Calculated properties

bixbyite O₃Y₂, Ca dopant on an Y site adjacent to a Si dopant on an Y site, charge -1, spin 1/2, on the Y site with 6 O at a mean 2.28 Å and the Y site with 6 O at a mean 2.28 Å, about C1 symmetry, nucleus: Si with 4 O at 1.66 to 1.70 Å, part of the defect, 3.75 Å from the atom with the most spin; DD-PBE0 on HSE06 geometries (remark: this charge is never the stable one); net spin on the atom (in its Voronoi cell) 0.005 electrons
HfO2 [Pca21], C on O's site next to interstitial H, charge 0, spin 1/2, on the O site with 3 Hf at a mean 2.10 Å, about C1 symmetry, nucleus: Hf with 6 O at 2.05 to 2.27 Å and 1 C at 2.27 Å, 2.27 Å from the atom with the most spin; HSE (remark: this charge is never the stable one; the electron may be partly the host's own); net spin on the atom (in its Voronoi cell) 0.037 electrons; net s spin on the atom (in its PAW sphere) 0.002 electrons; net p spin on the atom (in its PAW sphere) 0.004 electrons; net d spin on the atom (in its PAW sphere) 0.026 electrons
β-N₄Si₃, Si-on-N antisite defect adjacent to a Ti dopant on a Si site, charge +2, spin 3/2, on the N site with 3 Si at a mean 1.74 Å, about Cs symmetry, nucleus: Si with 4 N at 1.72 to 1.79 Å, 3.5 Å from the atom with the most spin, mean of 2 alike; HSE (remark: the ground state is unsure); net spin on the atom (in its Voronoi cell) 0.004 electrons; net s spin on the atom (in its PAW sphere) 0.002 electrons; net p spin on the atom (in its PAW sphere) 0.002 electrons
wurtzite GaN, Sc dopant on a Ga site adjacent to the N self-interstitial, charge +1, spin 1, about Cs symmetry, nucleus: Sc with 6 N at 2.03 to 2.64 Å, part of the defect, 2.12 Å from the atom with the most spin; PBEsol on HSE06 geometries; net spin on the atom (in its Voronoi cell) 0.078 electrons
c-Si, substitutional Au dopant adjacent to a substitutional In dopant, charge -1, spin 1/2, about Cs symmetry, nucleus: Au with 3 Si at 2.35 to 2.39 Å and 1 In at 2.74 Å, part of the defect, 2.38 Å from the atom with the most spin; PBEsol on HSE06 geometries; net spin on the atom (in its Voronoi cell) 0.139 electrons
zinc-blende GaP [F4̄3m], O dopant on a P site adjacent to a H interstitial defect, charge +1, spin 1/2, about Cs symmetry, nucleus: P with 4 Ga at 2.35 to 2.36 Å, 5.82 Å from the atom with the most spin, mean of 2 alike; PBEsol on HSE06 geometries (remark: this charge is never the stable one); net spin on the atom (in its Voronoi cell) 0.018 electrons
monoclinic Ga₂O₃, Li dopant on a Ga site adjacent to a Ti dopant on a Ga site, charge +1, spin 1, on the Ga site with 4 O at a mean 1.84 Å and the Ga site with 6 O at a mean 2.00 Å, about C1 symmetry, nucleus: Ti with 6 O at 1.75 to 2.21 Å, part of the defect, 4.55 Å from the atom with the most spin; HSE; net spin on the atom (in its Voronoi cell) -0.001 electrons; net d spin on the atom (in its PAW sphere) -0.001 electrons
monoclinic ZrO2 [P21/c], Ru on Zr's site, charge -1, spin 1/2, about C1 symmetry, nucleus: Ru with 6 O at 1.99 to 2.23 Å, part of the defect and with the most spin; HSE; net spin on the atom (in its Voronoi cell) 0.867 electrons; net s spin on the atom (in its PAW sphere) 0.004 electrons; net p spin on the atom (in its PAW sphere) 0.003 electrons; net d spin on the atom (in its PAW sphere) 0.822 electrons
4H-SiC [P63mc], P on Si's site next to Ti on Si's site, 4H polytype, charge 0, spin 1/2, on the quasi-cubic site of Si and the quasi-cubic site of Si, about C1 symmetry, nucleus: Si with 4 C at 1.87 to 1.90 Å, 3.03 Å from the atom with the most spin; r²SCAN on HSE06 geometries; net spin on the atom (in its Voronoi cell) 0.014 electrons
tetragonal O₃SrTi [I4/mcm], Rh dopant on a Ti site, charge 0, spin 1/2, about C1 symmetry, nucleus: Rh with 6 O at 1.93 to 2.01 Å, part of the defect and with the most spin; DD-PBE0 on HSE06 geometries (remark: some of the distortion may be the host's own); net spin on the atom (in its Voronoi cell) 0.632 electrons
rutile SnO2 [P42/mnm], Os on Sn's site, charge +1, spin 3/2, about D2h symmetry, nucleus: Sn with 6 O at 2.05 to 2.13 Å, 3.74 Å from the atom with the most spin, mean of 4 alike; HSE; net spin on the atom (in its Voronoi cell) 0.003 electrons; net s spin on the atom (in its PAW sphere) 0.001 electrons; net p spin on the atom (in its PAW sphere) 0.001 electrons; net d spin on the atom (in its PAW sphere) 0.001 electrons; net f spin on the atom (in its PAW sphere) 0.001 electrons
zinc-blende InP [F4̄3m], O dopant on a P site adjacent to a Si dopant on an In site, charge +1, spin 1/2, about Cs symmetry, nucleus: In with 4 P at 2.55 to 2.59 Å, 4.19 Å from the atom with the most spin, mean of 2 alike; PBEsol on HSE06 geometries (remark: this charge is never the stable one); net spin on the atom (in its Voronoi cell) 0.008 electrons
HfO₄Si [I4₁/amd], Ni dopant on a Hf site, charge -2, spin 1, about C2v symmetry, nucleus: Si with 4 O at 1.61 to 1.63 Å, 2.71 Å from the atom with the most spin; HSE; net spin on the atom (in its Voronoi cell) 0.001 electrons
low quartz (O₂Si), C dopant on a Si site adjacent to a S dopant on an O site, charge -1, spin 1/2, about C1 symmetry, nucleus: Si with 4 O at 1.60 to 1.62 Å, 2.71 Å from the atom with the most spin; PBEsol on HSE06 geometries (remark: a lower, rearranged state exists); net spin on the atom (in its Voronoi cell) 0.008 electrons
diamond-cubic Ge, substitutional C dopant adjacent to a single vacancy, at the measured lattice, charge -2, spin 1, about Cs symmetry, nucleus: Ge with 4 Ge at 2.46 to 2.52 Å, 4.87 Å from the atom with the most spin, mean of 2 alike; DD-PBE0 on HSE06 geometries; net spin on the atom (in its Voronoi cell) 0.066 electrons
wurtzite AlN, O dopant on a N site adjacent to a Zr dopant on an Al site, charge 0, spin 1, about Cs symmetry, nucleus: Zr with 4 N at 2.10 to 2.69 Å and 1 O at 2.21 Å, part of the defect and with the most spin; PBEsol on HSE06 geometries (remark: the ground state is unsure); net spin on the atom (in its Voronoi cell) 0.958 electrons